gaseous RuO, name: ruthenium monoxide; ωB97X-D3(BJ); net atomic charge of ruthenium in the Hirshfeld scheme 0.38 e; net atomic charge of oxygen in the Hirshfeld scheme -0.38 e; Ru Hirshfeld spin population 3.30; O Hirshfeld spin population 0.70
gaseous Ru(allyl)2(cod)⁻, doublet, rearranged, anion of: bis(allyl)(1,5-cyclooctadiene)ruthenium; ωB97X-D3(BJ) (remark: the ion is at best metastable); net atomic charge of ruthenium in the Hirshfeld scheme 0.42 e; Ru Hirshfeld spin population 0.65
gaseous RuOF4⁻, doublet, anion of: tetrafluorooxoruthenium; ωB97X-D3(BJ) (remark: a ground state's spin is unsure); net atomic charge of ruthenium in the Hirshfeld scheme 0.74 e; net atomic charge of oxygen in the Hirshfeld scheme -0.30 e; min. signed Hirshfeld charge on one F atom -0.41 e; highest q<sub>Hirshfeld</sub> among the F atoms -0.31 e; Ru Hirshfeld spin population 0.62; O Hirshfeld spin population 0.31
gaseous Ru(dmpd)2⁻, doublet, rearranged, anion of: bis(2,4-dimethylpentadienyl)ruthenium; ωB97X-D3(BJ) (remark: the ion is at best metastable); net atomic charge of ruthenium in the Hirshfeld scheme 0.33 e; Ru Hirshfeld spin population 0.75